| compound | case | functional | remark | log10 of the site-normalised net rate (s⁻¹) at 150 °C, parallel reactions not considered | log10 of the site-normalised net rate (s⁻¹) at 250 °C, parallel reactions not considered | log10 of the site-normalised net rate (s⁻¹) at 350 °C, parallel reactions not considered | log10 of the site-normalised net rate (s⁻¹) at 450 °C, parallel reactions not considered |
|---|---|---|---|---|---|---|---|
| methylated amorphous SiO2 with 2.8 × 10¹⁴ Si-CH3/cm² and 1.4 × 10¹⁴ OH/cm² (SiOCH model) | reaction O-H* + CoCp(CO)2 → O-Co(CO)2* + CpH (CoCp(CO)2 = dicarbonyl(cyclopentadienyl)cobalt), 10 Pa gas pressure, 1.45 nm² cell | transition-state theory on HSE06-D3(BJ)//r2SCAN+rVV10 | r2SCAN+rVV10 missed its lab check on sticking probabilities; a structure isn't fully relaxed; one patch of a glass that a learned potential made; the slab may have a lower form | -12.9 | -10.6 | -9.1 | -7.9 |